Crystal, Symmetry, Theory, Free energy of adsorbed OH [eV], Overpotential of oxygen evolution [V], Free energy of the step from OH to O [eV], Distance from 1.6 eV of the free energy of the step from OH to O [eV]
AgFe₂Mo₃O₁₂, P1̄, r2SCAN+U, 0.95, 1.03, 2.26, 0.66